| Crystal | Case | Theory | Remark | Calculated mean energy of the lowest Pb p level in the gap (above the valence band edge) [eV] | Calculated bottom of the lowest Pb p level in the gap (above the valence band edge) [eV] | Calculated top of the lowest Pb p level in the gap (above the valence band edge) [eV] | Filling of the lowest Pb p level in the gap [%] | Share on Pb of the lowest Pb p level in the gap [%] |
|---|---|---|---|---|---|---|---|---|
| lead-doped 4H-SiC (P6_3mc) containing 3.0×10²¹ cm⁻³ of substitutional Pb_C (6.25% of that sublattice) | periodic array of neutral dopants, site beside 4 Si (hexagonal), at the undoped r2SCAN lattice, site symmetry 3m, no spin-orbit coupling | TASK on r²SCAN geometries | not checked against measurements; the structure may be peculiar to so small a cell; another form is close in energy, and other methods may prefer it; the doped cell is a semimetal | 1.33 | 0.94 | 1.70 | 100 | 34 |